Within HSE06, ordered Mg0.4Cd0.6Te(100) (space group I-4m2, tetragonal) (6.9 Å thick layer) is found to have an ionization energy of 5.85 eV. Within rMS-RPBEl, InAl4As2Sb3(010) (space group Cm, monoclinic) (4.3 Å thick layer) is found to have an ionization energy of 5.22 eV. Within HSE06, Rb2MgCl2Br2(001) (space group I4/mmm, tetragonal) (8.4 Å thick layer) is found to have an ionization energy of 6.87 eV. Within PBEsol, InGa3PAs3(010) (space group P1, triclinic) (8.1 Å thick layer) is found to have an ionization energy of 5.04 eV. Zn4SSe2Te(11-20) (space group R3m, rhombohedral) (10.0 Å thick layer) was studied in HSE06, where its ionization energy equals 5.93 eV. K2TlVSe4(001) (space group I-42m, tetragonal) (19.1 Å thick layer) was studied in HSE06, where its ionization energy equals 5.88 eV. TiAuAl(110) (space group F-43m, cubic) (12.8 Å thick layer) was studied in HSE06, where its ionization energy equals 4.30 eV. An isolated sheet of HgGaTeI (space group P3m1, trigonal) (3 monolayers) was studied in r2SCAN+rVV10 (remark: doubtful), where its ionization energy equals 4.29 eV.